| formula | symmetry | case | theory | result |
|---|---|---|---|---|
| intermetallic ReRh2Pt | P4mm | - | r²SCAN | signed distance to the hull of all other phases (positive above) 42 meV per atom; total DOS at the Fermi energy 0.94 per eV per atom |
| NbBrCl | R-3 | - | HSE06+D3 | total magnetic moment per atom 0.11 Bohr magnetons per atom |
| MoRe2AlSi | I4mm | - | r²SCAN | ρ_calc 12.30 g cm⁻³; E_coh 6.07 eV per atom; total DOS at the Fermi energy 0.361 per eV per atom |
| titanium tungsten boride TiW2B4 | Immm | hydrogen at an interstitial site (H_i) | r²SCAN | H–host binding energy for a single guest atom -1.78 eV; relaxation volume of one H interstitial 2.7 Å^3; total magnetic moment of the cell with one extra H atom relative to the pristine cell 0.00 μB |